Computed values

DD-r2SCAN predicts that Pd$_{\mathrm{Ga}}$ in GaN (overall spin moment 2 μB when the defect charge is -1, 1 μB when it is -2) (remark: such values missed their lab check) has a photoluminescence linewidth at 0 K for recombination of a valence-band hole with the defect in charge state -2 of 0.39 eV.
ωB97X-D3(BJ) gives gaseous Hf(OSiH2OSiH2N(CH3)2)(N(CH3)2)2Cp a dipole moment μ of 2.82 D.
HSE06 ΔSCF on r2SCAN+rVV10 geometries gives a Cl atom (bonded to Si of the surface) of reacted SiHCl3 (split into Cl2HSi (on Si) and Cl (on Si)) on clean Si(100)-p(2×2) with buckled dimers (adsorption density 0.85 nm⁻²) (remark: its lab check passed, but had no case like this; other products may be lower) a binding energy E$_b$ of the chlorine 2p3/2 level with respect to the vacuum level of the surface without adsorbates (calibrated to one measured line) of 204.00 eV.
HSE06 on r2SCAN geometries gives Co dissolved interstitially in a-SiCN:H with 39% H (q = +2, midgap Fermi level, mean over the most stable site in each supercell) (remark: not checked against measurements; the glass is a bond-switching model; the glass settled further in some cells; this method may prefer other sites) an E$_{sol}$ (ref. free Co atom) of -0.20 eV.
r2SCAN + Boltzmann transport with a constant relaxation time gives B2 YRh (crystal structure from r2SCAN) (remark: this method missed its lab check on Hall coefficients for a constant mean free path; the mean Hall coefficient's sign depends on the scattering that is assumed) a weak-field ordinary Hall coefficient at 295 K of 1.10 ×10⁻¹⁰ m³/C.
HSE06 predicts that interstitial O$_2$ in amorphous Ga-Zn-O (Ga:Zn = 2:1) (void-adjacent site, q = 0 geometry: triplet O$_2$, d(O–Zn) = 2.34 Å, no metal bond on the second O) (remark: a learned potential made the glass; not checked against measurements, and a related check on crystals missed; one site in one model; includes a lasting rearrangement of the glass) has a transition level (0/2-) below E$_c$ of 0.92 eV and an acceptor level (0/1-) below E$_c$ of 1.17 eV.
ωB97M-V/SMD//B3LYP-D4 with no outer waters and a literature proton hydration energy predicts that the reaction [TiCl$_3$(OH)(H$_2$O)$_2$](aq) ⇌ [TiOCl$_3$(H$_2$O)$_2$]⁻(aq) + H⁺(aq) (remark: this method missed its lab check; the method's mean absolute error on like measurements is 4.1 log units) has an acidity constant pK_a at 25 °C of -4.3 and a standard reaction free energy ΔG° at 25 °C of -24.3 kJ/mol.
r2SCAN on HSE06 geometries gives Cu$_{\mathrm{Si}}$ in 4H-SiC (No. 186) (4H polytype, charge -2, spin 1/2, on the hexagonal site of Si, about Cs symmetry, nucleus: Cu with 4 C at 2.01 to 2.05 Å, part of the defect and with the most spin) a N↑ − N↓ in the atom's Voronoi cell of 0.387 electrons.